LaYPd₂Si₆ (P4mm, No. 99) (element: Pd) was studied in r2SCAN, where its avg. screening shift (Pd 3d5/2) equals 0.74 eV.